crystal	case	functional	remark	overall activation energy, largest rise from any state to a later one, with desorption included [eV]
hydroxylated monoclinic HfO2(-111) with 2.3 terminal and 2.3 bridging OH/nm²	reaction O-H* + RuCp2 → O-Ru(C5H5)* + CpH (first ligand exchange), surface supercell of 1.31 nm²	rev-vdW-DF2//r2SCAN+rVV10	r2SCAN+rVV10 missed its lab check on barriers; the path ends above the lowest product, and the step's own rise may be far lower; the reference surface relaxed to a lower form	2.75